formula & space group & system & theory & remark & defect formation energy [eV] \\
\hline
BaSr$_2$Ti$_3$O$_9$ & Cmmm, no. 65 & neutral O monovacancy ($\mathrm{V_{O}}$) (site 2 of 4), 30-site supercell, all Δμ = 0 relative to the elemental phases & DFT (PBE) & - & 5.2 \\
Si$_2$CGe & P3m1, no. 156 & neutral Ge monovacancy ($\mathrm{V_{Ge}}$) (site 1 of 2), 32-site supercell, all Δμ = 0 relative to the elemental phases & DFT (PBEsol) & doubtful & -1.4 \\
ordered KAgSe$_{0.5}$Te$_{0.5}$ & P4mm, no. 99 & neutral Ag self-interstitial ($\mathrm{Ag_{i}}$), 24-site supercell, all Δμ = 0 relative to the elemental phases & DFT (PBEsol) & - & 1.7 \\
BaSb2O6 & P-31m & neutral O vacancy, 27-atom cell, from the pure elements & SevenNet-l3i5 (machine-learned potential) & - & 4.0 \\
ReSTe & I$\bar{4}$m2 & neutral Re-on-S antisite defect, 24-atom supercell, referenced to the pure elements & MACE-MPA-0 (machine-learned potential) & - & 3.8 \\
W2SSe3 & P3m1 & neutral Se vacancy (site 1 of 3), 24-atom cell, from the pure elements & rev-vdW-DF2 & - & 3.0 \\
HfSSe & Cm, no. 8 & neutral Hf monovacancy ($\mathrm{V_{Hf}}$) (next to 3 S and 3 Se), 27-site supercell, all Δμ = 0 relative to the elemental phases & r2SCAN+D3(BJ) & - & 7.1 \\
alpha-Mn-type Re$_{24}$Ti$_5$ & - & neutral Re on the Ti site ($\mathrm{Re_{Ti}}$) (next to 12 Re and 4 Ti), supercell of 29 atoms, under rhenium-rich conditions & DFT (PBEsol) & - & 0.5 \\
ordered W$_{0.25}$Mo$_{0.75}$N & P$\bar{3}$m1, no. 164 & neutral W monovacancy ($\mathrm{V_{W}}$), 32-site supercell, all Δμ = 0 relative to the elemental phases & DFT (r2SCAN) & - & -0.9 \\
GaAl3As4 & Amm2 & neutral Ga interstitial, 64-atom cell, from the pure elements & MACE-MPA-0 (machine-learned potential) & - & 1.9 \\
ordered Hf$_{0.5}$Zr$_{0.5}$GeO$_4$ & I$\bar{4}$, no. 82 & neutral Zr on the Ge site ($\mathrm{Zr_{Ge}}$) (site 2 of 2), 24-site supercell, all Δμ = 0 relative to the elemental phases & DFT (PBE) & doubtful: it includes the strain energy of another functional's geometry & -4.6 \\
hexagonal Mg2Cs2Br3I3 & P-6m2, no. 187 & neutral Cs vacancy (site 1 of 2), vs. pure elements, 30 atoms/cell & DFT (PBEsol) & - & 4.3 \\
HfSeTe & P3m1, no. 156 & neutral Se monovacancy ($\mathrm{V_{Se}}$), 27-site supercell, all Δμ = 0 relative to the elemental phases & rev-vdW-DF2 & - & 3.8 \\
SnO2 & P3221 & neutral O vacancy, 27-atom cell, Sn-rich & LAK & doubtful: it includes the strain energy of another functional's geometry & 0.2 \\
Cs$_2$AgInBr$_6$ (caesium silver indium bromide) & I4/mmm, no. 139 & neutral H interstitial ($\mathrm{H_{i}}$), 30-site supercell, all Δμ = 0 relative to the elemental phases & DFT (PBE) & - & 0.9 \\
Ru$_2$CoNiAl$_4$ & R$\bar{3}$m, no. 166 & neutral Co monovacancy ($\mathrm{V_{Co}}$), 32-site supercell, all Δμ = 0 relative to the elemental phases & DFT (PBE) & doubtful: it includes the strain energy of another functional's geometry & 1.5 \\